Computed values

The Pb_{Cd} defect (site 2 of 2) in MgCd2Te3 (space group Cc) (1-in-12 replacement) was studied in AM05 (remark: doubtful: it includes the strain energy of another functional's geometry), where its substitution energy equals 0.59 eV.
The Nb_{Ta} defect in TaW7 (space group P-4m2) (1-in-4 replacement) was studied in DFT-HSE06 (remark: doubtful: it includes the strain energy of another functional's geometry), where its substitution energy equals 0.11 eV.
Within DFT-HSE06, Sb substituting for Te in SnTe2 (space group C2/m) (1 in 16) (remark: doubtful: it includes the strain energy of another functional's geometry) is found to have a substitution energy of 0.24 eV.
Within PET-OMat-S (machine-learned potential), the Sb_{Ge} defect in AgCuHgGeTe4 (space group I-4) (1-in-4 replacement) is found to have a substitution energy of 0.55 eV.
Within DFT-PBEsol, the Mg_{In} defect (site 1 of 2) in Pt12PdIn3 (space group P4/mmm) (1-in-6 replacement) is found to have a substitution energy of -0.80 eV.
Within r2SCAN+rVV10, the Bi_{S} defect (next to 4 Ag and 2 Y) in CaYAgS3 (space group C2/m) (1-in-18 replacement) (remark: doubtful: it includes the strain energy of another functional's geometry) is found to have a substitution energy of 2.97 eV.
The Mn_{Cd} defect (site 2 of 4) in Mg2Cd4S5Se (space group Cm) (1-in-12 replacement) was studied in DFT (LDA) (remark: doubtful: it includes the strain energy of another functional's geometry), where its substitution energy equals 0.35 eV.
The Al_{Ge} defect in Ca3PdGa3Ge2 (space group P31m) (1-in-6 replacement) was studied in DFT-r2SCAN, where its substitution energy equals 1.14 eV.
Within DFT-HSE06, the Ba_{Cs} defect in CsKCl2F2 (space group I4mm) (1-in-5 replacement) is found to have a substitution energy of -3.86 eV.
Within r2SCAN+SOC, Ag substituting for Ti (site 2 of 3) in HfTi6SiC4 (space group P-6m2) (1 in 24) (remark: doubtful: it includes the strain energy of another functional's geometry) is found to have a substitution energy of 3.17 eV.
The Hf_{Sc} defect (14-fold site) in Sc2Pd (space group Fd-3m) (1-in-16 replacement) was studied in DFT (LDA) (remark: doubtful: it includes the strain energy of another functional's geometry), where its substitution energy equals 0.39 eV.
Within r2SCAN+SOC, the Ag_{Pd} defect in A15 V3Pd (1-in-8 replacement) (remark: doubtful: it includes the strain energy of another functional's geometry) is found to have a substitution energy of 1.74 eV.
Within DFT-HSE06, the Sb_{As} defect (site 4 of 4) in ordered AlP0.5As0.5 (space group P1) (1-in-8 replacement) (remark: doubtful: it includes the strain energy of another functional's geometry) is found to have a substitution energy of 1.17 eV.
The Sn_{Ir} defect in TiIrSi (space group Pnma) (1-in-8 replacement) was studied in DFT-r2SCAN, where its substitution energy equals 3.41 eV.
Se substituting for Sb in In4As3Sb (space group P1) (1 in 4) was studied in MS0 (remark: doubtful: it includes the strain energy of another functional's geometry), where its substitution energy equals -0.36 eV.
Within DFT-r2SCAN, the Ni_{Cu} defect in stannite-type Cu2HgSiTe4 (1-in-10 replacement) is found to have a substitution energy of 0.64 eV.
Within PET-MAD-S 1.6 (machine-learned potential), the N_{C} defect (next to 2 Hf, 1 Mo and 3 Zr) in HfZr2MoC4 (space group P-1) (1-in-16 replacement) is found to have a substitution energy of -2.00 eV.
Within DFT-r2SCAN, the Au_{Ge} defect in orthorhombic Cu2GeSe3 (1-in-5 replacement) is found to have a substitution energy of 0.85 eV.
Hg substituting for Al (site 3 of 3) in Sc2InAl3N6 (space group Pmm2) (1 in 12) was studied in r2SCAN+rVV10 (remark: doubtful: it includes the strain energy of another functional's geometry), where its substitution energy equals 7.30 eV.
Within LAK, Bi substituting for Zn in ilmenite-type ZnSiO3 (space group R-3) (1 in 8) (remark: doubtful: it includes the strain energy of another functional's geometry) is found to have a substitution energy of 5.70 eV.
Within DFT-r2SCAN, the Sb_{Sn} defect (site 1 of 2) in Ge3Sn2SiN8 (space group Pm) (1-in-4 replacement) is found to have a substitution energy of 2.00 eV.
Within PET-OMat-S (machine-learned potential), the Sb_{Bi} defect in Ga3Bi (space group P4mm) (1-in-8 replacement) (remark: doubtful: it relaxed to a cell whose proportions differ from the given one's by over 8%) is found to have a substitution energy of -0.12 eV.
The Bi_{Hf} defect in HfZrTiTe6 (space group P3m1) (1-in-4 replacement) was studied in r2SCAN-L (remark: doubtful: it includes the strain energy of another functional's geometry), where its substitution energy equals 2.99 eV.
Within rVV10, P substituting for Sb in paraelectric SbSI (space group Pnma) (1 in 8) is found to have a substitution energy of 0.74 eV.
Within PET-MAD-S 1.6 (machine-learned potential), the I_{Se} defect in In2GaTe2Se (space group C2) (1-in-5 replacement) is found to have a substitution energy of 0.32 eV.
Within DFT-PBEsol, the Ag_{Pb} defect (6-fold site) in tetragonal Pb3O4 (1-in-12 replacement) is found to have a substitution energy of 3.48 eV.
Within DFT-PBEsol, a vanadium substitutional on titanium in Ba3HfTi2O9 (space group P-3m1) (1-in-4 replacement) (remark: doubtful: the cell's symmetry or starting geometry may have kept it from a lower structure) is found to have a substitution energy of 2.35 eV.
Within DFT-HSE06, Sb substituting for Te (next to 3 Cd and 1 Hg) in MgCd2Hg4Te7 (space group Cm) (1 in 21) (remark: doubtful: it includes the strain energy of another functional's geometry) is found to have a substitution energy of 1.75 eV.
Within DFT-HSE06, Sr substituting for Ba in BaZnP2O7 (space group P-1) (1 in 4) (remark: doubtful: the cell isn't fully relaxed) is found to have a substitution energy of 0.31 eV.
Within DFT-r2SCAN, the In_{Al} defect in Rh6Al2B (space group Fm-3m) (1-in-8 replacement) is found to have a substitution energy of 0.85 eV.
Within MACE-MPA-0 (machine-learned potential), the Mn_{Rh} defect in VRh3 (space group Pm-3m) (1-in-24 replacement) is found to have a substitution energy of 0.21 eV.
The Br_{Se} defect (site 2 of 2) in W2SSe2Te (space group P3m1) (1-in-8 replacement) was studied in DFT (LDA) (remark: doubtful: it includes the strain energy of another functional's geometry), where its substitution energy equals 1.25 eV.